Simulation summary

formula & case & theory & remark & ¹⁷O NMR quadrupolar coupling parameter C_Q [MHz] \\
\hline
a-InGaZnO₄ cooled at a rate of 270 × 10¹² K/s & O atom (bonded to 2 In and 2 Ga; 3.42 Å from the defect) at an O vacancy (charge +2; the missing O was bonded to 1 In, 1 Ga and 2 Zn; nearest metals In at 2.4 Å, Zn at 2.4 Å, Ga at 2.6 Å, Zn at 3.0 Å and Zn at 3.2 Å) & HSE06 on r2SCAN geometries & such values missed their lab check; a learned potential made the glass; the sign means little, as η is near 1 & 3.84 \\